Calculations on NiSe (nickel selenide) (space group #131) ([001] axis strained uniaxially by -3%) with DFT-r2SCAN yield a mean Fermi velocity of 3.128 10⁵ m/s, an energy relative to the unstrained cell of 6.831 meV/atom and a uniaxial stress, positive in tension of -3.928 GPa.

With DFT-PBEsol, we obtain for GaCuAg (space group #160) a mean Fermi velocity of 10.21 10⁵ m/s.

Calculations on CsCl-type LiAu (space group #221) with PBE+D4 (remark: doubtful) yield a mean Fermi velocity of 11.36 10⁵ m/s.

Calculations on HfN (hafnium nitride) (space group #194) ([0001] axis strained uniaxially by +0.8%) with DFT-PBE (remark: doubtful) yield a mean Fermi velocity of 6.458 10⁵ m/s.

With DFT-PBE, we obtain for hcp Mg (space group P63/mmc) a mean Fermi velocity of 9.967 10⁵ m/s, a shear modulus (Hill average) of 19.11 GPa, a Young's modulus (Hill average) of 48.84 GPa, an elastic constant C11 of 63.12 GPa, an elastic constant C12 of 26.29 GPa and an elastic constant C13 of 21.26 GPa. As measured, Mg (P63/mmc) has a shear modulus of 17 GPa (298 K, annealed), a Young's modulus of 45 GPa (soft), a C11 of 59.5 GPa (hexagonal, single crystal, 298 K), a C12 of 26.2 GPa (hcp, single crystal, 298 K) and a C13 of 20.8 GPa (single crystal).

Calculations on Pd2Lu (space group #139) with DFT (LDA) (remark: doubtful) yield a mean Fermi velocity of 3.931 10⁵ m/s.

Calculations on ZrN (zirconium nitride) (space group #194) (-1.5% biaxial strain in (0001), no Poisson relaxation) with DFT-r2SCAN (remark: doubtful) yield a mean Fermi velocity of 4.771 10⁵ m/s.

Calculations on α-NiS (space group P63/mmc) with PBE+D2 (remark: doubtful) yield a mean Fermi velocity of 3.367 10⁵ m/s.

Calculations on FeCo (space group #221) with DFT-PBE (remark: doubtful) yield a mean Fermi velocity of 3.982 10⁵ m/s.

Calculations on ScTlTe2 (space group #123) with DFT-PBE yield a mean Fermi velocity of 3.757 10⁵ m/s, an elastic constant C11 of 46.53 GPa, an elastic constant C12 of 56.70 GPa, an elastic constant C13 of 25.63 GPa, an elastic constant C33 of 84.93 GPa and an elastic constant C44 of -4.62 GPa.

With revTPSS, we obtain for Zn2HgNi (space group #123) (remark: doubtful) a mean Fermi velocity of 7.027 10⁵ m/s.

With PW91, we obtain for PbSn (space group R-3m) (started as CuPt type) (remark: doubtful) a mean Fermi velocity of 12.82 10⁵ m/s.